Calculated properties

According to RPBE//r2SCAN+rVV10, the etch step (*Si)2(*SiCl)SiCl + Cl(g) → (*Si)(*SiCl)SiCl2 + *Si• (Cl• breaking the Si-Si back bond) on Si(100)-(2×1), with one Cl on each dimer atom (1.18 nm² cell) (remark: not checked against measurements; without the halogen atom's spin-orbit coupling) has an adsorption energy before reaction (negative if bound) of -0.12 eV.
According to ωB97M-V//r2SCAN+rVV10 with a CCSD(T) cluster correction, the reaction O-GaEt2* + H2O → O-GaEt(OH)* + C2H6 (co-reactant's ligand exchange; following O-H* + GaEt3 → O-GaEt2* + C2H6; the grafted Ga is bonded to one O and one OH of the surface) on hydroxylated (101) surface of α-cristobalite SiO2, 4.9 OH nm⁻², all single silanols (surface cell area 1.63 nm²) (remark: not checked against measurements) has an adsorption energy before reaction (negative if bound) of -0.85 eV, a reaction energy (from the separated reactants to the separated products) of -0.61 eV, a reaction energy (from the separated reactants to the adsorbed products, before desorption) of -0.80 eV and a desorption energy of the gaseous product of 0.19 eV.